First-principles data

1. rhombohedral Li2Lu2PbPd2Si in R3m, #160: DFT-PBEsol C13 50.72 GPa, C33 189.0 GPa, C44 36.48 GPa, ν_VRH 0.299, speed of sound (longitudinal, polycrystalline) 3.974 km/s, speed of sound (shear waves, polycrystal) 2.126 km/s